ordered AuInS1.5Te0.5 (space group #5); DFT-PBEsol; softest optical mode frequency at q = 0 (negative if unstable): 36.03 1/cm
ScAgCuAl (space group #216); PET-OMat-S (machine-learned potential); softest optical mode frequency at q = 0 (negative if unstable): 102.0 1/cm